With DFT (r2SCAN), we obtain for Sc3Sb2P (Fddd) a plasma frequency of 2.67 eV, a rms Fermi velocity of 6.23 ×10⁵ m/s, a resistivity times mean free path of 44.3 ×10⁻¹⁶ Ω m², a lowest plasma frequency of 2.60 eV, a highest plasma frequency of 2.77 eV and a resistivity times mean free path along best axis of 41.3 ×10⁻¹⁶ Ω m².
Calculations on monoclinic RhPt6Cu intermetallic (No. 12) with DFT (r2SCAN) yield a plasma frequency of 4.43 eV, a rms Fermi velocity of 2.90 ×10⁵ m/s, a resistivity times mean free path of 8.53 ×10⁻¹⁶ Ω m², a lowest plasma frequency of 4.30 eV, a highest plasma frequency of 4.51 eV and a resistivity times mean free path along best axis of 8.15 ×10⁻¹⁶ Ω m².
With DFT (r2SCAN), we obtain for LaPtAuSn2 (P21/m) a plasma frequency of 4.79 eV, a rms Fermi velocity of 7.56 ×10⁵ m/s, a resistivity times mean free path of 16.9 ×10⁻¹⁶ Ω m², a lowest plasma frequency of 3.81 eV, a highest plasma frequency of 5.27 eV and a resistivity times mean free path along best axis of 14.0 ×10⁻¹⁶ Ω m².
Calculations on hexagonal LaPtAl intermetallic (No. 189) with DFT (r2SCAN) yield a plasma frequency of 2.93 eV, a rms Fermi velocity of 3.38 ×10⁵ m/s, a resistivity times mean free path of 21.8 ×10⁻¹⁶ Ω m², a lowest plasma frequency of 2.64 eV, a highest plasma frequency of 3.45 eV and a resistivity times mean free path along best axis of 16.0 ×10⁻¹⁶ Ω m².
With DFT (r2SCAN), we obtain for orthorhombic LaCo3 intermetallic (No. 59) a plasma frequency of 2.07 eV, a rms Fermi velocity of 2.34 ×10⁵ m/s, a resistivity times mean free path of 31.4 ×10⁻¹⁶ Ω m², a lowest plasma frequency of 1.20 eV, a highest plasma frequency of 2.66 eV and a resistivity times mean free path along best axis of 23.4 ×10⁻¹⁶ Ω m².
Calculations on ScAu6Zn6 (Immm) with DFT (r2SCAN) yield a plasma frequency of 4.90 eV, a rms Fermi velocity of 6.76 ×10⁵ m/s, a resistivity times mean free path of 15.1 ×10⁻¹⁶ Ω m², a lowest plasma frequency of 4.71 eV, a highest plasma frequency of 5.27 eV and a resistivity times mean free path along best axis of 13.9 ×10⁻¹⁶ Ω m².
Calculations on Pt3Bi2S2 (C2/m) with DFT (r2SCAN) yield a plasma frequency of 3.19 eV, a rms Fermi velocity of 6.20 ×10⁵ m/s, a resistivity times mean free path of 30.9 ×10⁻¹⁶ Ω m², a lowest plasma frequency of 2.48 eV, a highest plasma frequency of 3.76 eV and a resistivity times mean free path along best axis of 22.6 ×10⁻¹⁶ Ω m².
With DFT (r2SCAN), we obtain for tetragonal Y2IrIn intermetallic (No. 123) a plasma frequency of 4.61 eV, a rms Fermi velocity of 6.44 ×10⁵ m/s, a resistivity times mean free path of 16.2 ×10⁻¹⁶ Ω m², a lowest plasma frequency of 3.93 eV, a highest plasma frequency of 4.91 eV and a resistivity times mean free path along best axis of 13.8 ×10⁻¹⁶ Ω m².
With DFT (r2SCAN), we obtain for tetragonal RhPd6Ag intermetallic (No. 123) a plasma frequency of 4.90 eV, a rms Fermi velocity of 3.87 ×10⁵ m/s, a resistivity times mean free path of 10.3 ×10⁻¹⁶ Ω m², a lowest plasma frequency of 4.26 eV, a highest plasma frequency of 5.20 eV and a resistivity times mean free path along best axis of 9.03 ×10⁻¹⁶ Ω m².
With DFT (r2SCAN), we obtain for Nb3B2S (P63/mmc) a plasma frequency of 4.25 eV, a rms Fermi velocity of 5.01 ×10⁵ m/s, a resistivity times mean free path of 14.9 ×10⁻¹⁶ Ω m², a lowest plasma frequency of 4.08 eV, a highest plasma frequency of 4.34 eV and a resistivity times mean free path along best axis of 14.6 ×10⁻¹⁶ Ω m².
Calculations on monoclinic NbV6Mo3 intermetallic (No. 11) with DFT (r2SCAN) yield a plasma frequency of 4.51 eV, a rms Fermi velocity of 3.42 ×10⁵ m/s, a resistivity times mean free path of 9.40 ×10⁻¹⁶ Ω m², a lowest plasma frequency of 4.20 eV, a highest plasma frequency of 4.71 eV and a resistivity times mean free path along best axis of 8.67 ×10⁻¹⁶ Ω m².
Calculations on Ti5In2Si2 (Cmce) with DFT (r2SCAN) yield a plasma frequency of 2.15 eV, a rms Fermi velocity of 2.03 ×10⁵ m/s, a resistivity times mean free path of 23.0 ×10⁻¹⁶ Ω m², a lowest plasma frequency of 1.46 eV, a highest plasma frequency of 2.47 eV and a resistivity times mean free path along best axis of 18.0 ×10⁻¹⁶ Ω m².
Calculations on Mg6NiRh5 (Immm) with DFT (r2SCAN) yield a plasma frequency of 5.92 eV, a rms Fermi velocity of 6.70 ×10⁵ m/s, a resistivity times mean free path of 9.83 ×10⁻¹⁶ Ω m², a lowest plasma frequency of 5.60 eV, a highest plasma frequency of 6.18 eV and a resistivity times mean free path along best axis of 8.98 ×10⁻¹⁶ Ω m².
With DFT (r2SCAN), we obtain for orthorhombic PtAg6Au5 intermetallic (No. 71) a plasma frequency of 6.94 eV, a rms Fermi velocity of 11.6 ×10⁵ m/s, a resistivity times mean free path of 12.4 ×10⁻¹⁶ Ω m², a lowest plasma frequency of 6.69 eV, a highest plasma frequency of 7.38 eV and a resistivity times mean free path along best axis of 11.3 ×10⁻¹⁶ Ω m².
With DFT (r2SCAN), we obtain for monoclinic PdGa3Sn intermetallic (No. 11) a plasma frequency of 5.82 eV, a rms Fermi velocity of 8.72 ×10⁵ m/s, a resistivity times mean free path of 13.9 ×10⁻¹⁶ Ω m², a lowest plasma frequency of 4.62 eV, a highest plasma frequency of 6.91 eV and a resistivity times mean free path along best axis of 10.7 ×10⁻¹⁶ Ω m².
Calculations on orthorhombic nickel phosphide Ni3P (No. 62) with DFT (r2SCAN) yield a plasma frequency of 3.33 eV, a rms Fermi velocity of 2.80 ×10⁵ m/s, a resistivity times mean free path of 13.8 ×10⁻¹⁶ Ω m², a lowest plasma frequency of 2.48 eV, a highest plasma frequency of 4.31 eV and a resistivity times mean free path along best axis of 8.10 ×10⁻¹⁶ Ω m².
Calculations on hexagonal LaSc2Cu9 intermetallic (No. 194) with DFT (r2SCAN) yield a plasma frequency of 3.66 eV, a rms Fermi velocity of 3.38 ×10⁵ m/s, a resistivity times mean free path of 13.2 ×10⁻¹⁶ Ω m², a lowest plasma frequency of 3.40 eV, a highest plasma frequency of 3.79 eV and a resistivity times mean free path along best axis of 12.3 ×10⁻¹⁶ Ω m².
With DFT (r2SCAN), we obtain for Ba3Ni7B2 (R-3m) a plasma frequency of 2.42 eV, a rms Fermi velocity of 3.00 ×10⁵ m/s, a resistivity times mean free path of 27.4 ×10⁻¹⁶ Ω m², a lowest plasma frequency of 2.07 eV, a highest plasma frequency of 3.01 eV and a resistivity times mean free path along best axis of 18.8 ×10⁻¹⁶ Ω m².
With DFT (r2SCAN), we obtain for rhombohedral Ba2Ag15Ga2 intermetallic (No. 166) a plasma frequency of 4.00 eV, a rms Fermi velocity of 5.75 ×10⁵ m/s, a resistivity times mean free path of 19.2 ×10⁻¹⁶ Ω m², a lowest plasma frequency of 3.59 eV, a highest plasma frequency of 4.71 eV and a resistivity times mean free path along best axis of 14.5 ×10⁻¹⁶ Ω m².
Calculations on Ni2GeP (Pbcm) with DFT (r2SCAN) yield a plasma frequency of 5.45 eV, a rms Fermi velocity of 5.75 ×10⁵ m/s, a resistivity times mean free path of 10.5 ×10⁻¹⁶ Ω m², a lowest plasma frequency of 5.03 eV, a highest plasma frequency of 5.90 eV and a resistivity times mean free path along best axis of 9.52 ×10⁻¹⁶ Ω m².
With DFT (r2SCAN), we obtain for hexagonal CoIr3 intermetallic (No. 187) a plasma frequency of 5.99 eV, a rms Fermi velocity of 4.62 ×10⁵ m/s, a resistivity times mean free path of 7.25 ×10⁻¹⁶ Ω m², a lowest plasma frequency of 3.34 eV, a highest plasma frequency of 6.95 eV and a resistivity times mean free path along best axis of 5.63 ×10⁻¹⁶ Ω m².
Calculations on tetragonal CoNiZn6 intermetallic (No. 139) with DFT (r2SCAN) yield a plasma frequency of 5.65 eV, a rms Fermi velocity of 7.58 ×10⁵ m/s, a resistivity times mean free path of 12.4 ×10⁻¹⁶ Ω m², a lowest plasma frequency of 5.43 eV, a highest plasma frequency of 5.76 eV and a resistivity times mean free path along best axis of 12.0 ×10⁻¹⁶ Ω m².
Calculations on SrPd4Sn12 (Im-3) with DFT (r2SCAN) yield a plasma frequency of 3.17 eV, a rms Fermi velocity of 4.64 ×10⁵ m/s and a resistivity times mean free path of 25.1 ×10⁻¹⁶ Ω m².
Calculations on monoclinic hafnium palladium phosphide Hf3Pd4P4 (No. 6) with DFT (r2SCAN) yield a plasma frequency of 1.08 eV, a rms Fermi velocity of 2.80 ×10⁵ m/s, a resistivity times mean free path of 132 ×10⁻¹⁶ Ω m², a lowest plasma frequency of 0.87 eV, a highest plasma frequency of 1.24 eV and a resistivity times mean free path along best axis of 101 ×10⁻¹⁶ Ω m².
Calculations on rhombohedral yttrium silver aluminum germanide YAgAl4Ge2 (No. 166) with DFT (r2SCAN) yield a plasma frequency of 3.99 eV, a rms Fermi velocity of 8.23 ×10⁵ m/s, a resistivity times mean free path of 26.1 ×10⁻¹⁶ Ω m², a lowest plasma frequency of 2.00 eV, a highest plasma frequency of 4.68 eV and a resistivity times mean free path along best axis of 18.9 ×10⁻¹⁶ Ω m².
Calculations on orthorhombic Fe3RhPd4 intermetallic (No. 51) with DFT (r2SCAN) yield a plasma frequency of 4.41 eV, a rms Fermi velocity of 4.39 ×10⁵ m/s, a resistivity times mean free path of 14.1 ×10⁻¹⁶ Ω m², a lowest plasma frequency of 4.20 eV, a highest plasma frequency of 4.67 eV and a resistivity times mean free path along best axis of 12.9 ×10⁻¹⁶ Ω m².
With DFT (r2SCAN), we obtain for cubic MgPd6Pt intermetallic (No. 225) a plasma frequency of 5.69 eV, a rms Fermi velocity of 3.84 ×10⁵ m/s and a resistivity times mean free path of 6.90 ×10⁻¹⁶ Ω m².
With DFT (r2SCAN), we obtain for cubic Y4IrAl intermetallic (No. 216) a plasma frequency of 1.27 eV, a rms Fermi velocity of 1.53 ×10⁵ m/s and a resistivity times mean free path of 52.9 ×10⁻¹⁶ Ω m².
Calculations on tetragonal ordered CaIn0.2Ga0.8 (No. 123) with DFT (r2SCAN) yield a plasma frequency of 6.07 eV, a rms Fermi velocity of 9.09 ×10⁵ m/s, a resistivity times mean free path of 12.5 ×10⁻¹⁶ Ω m², a lowest plasma frequency of 5.85 eV, a highest plasma frequency of 6.18 eV and a resistivity times mean free path along best axis of 12.0 ×10⁻¹⁶ Ω m².
With DFT (r2SCAN), we obtain for tetragonal scandium zirconium germanide ScZrGe (No. 139) a plasma frequency of 2.83 eV, a rms Fermi velocity of 2.62 ×10⁵ m/s, a resistivity times mean free path of 18.2 ×10⁻¹⁶ Ω m², a lowest plasma frequency of 2.03 eV, a highest plasma frequency of 3.15 eV and a resistivity times mean free path along best axis of 15.4 ×10⁻¹⁶ Ω m².
With DFT (r2SCAN), we obtain for cubic lanthanum rhodium germanide La3Rh4Ge4 (No. 217) a plasma frequency of 1.92 eV, a rms Fermi velocity of 1.95 ×10⁵ m/s, a resistivity times mean free path of 28.6 ×10⁻¹⁶ Ω m² and a spin polarisation of current of 72 %.
Calculations on MnNi9Ge2 (P4/mmm) with DFT (r2SCAN) yield a plasma frequency of 3.11 eV, a rms Fermi velocity of 2.55 ×10⁵ m/s, a resistivity times mean free path of 16.5 ×10⁻¹⁶ Ω m², a lowest plasma frequency of 3.04 eV, a highest plasma frequency of 3.14 eV and a resistivity times mean free path along best axis of 16.2 ×10⁻¹⁶ Ω m².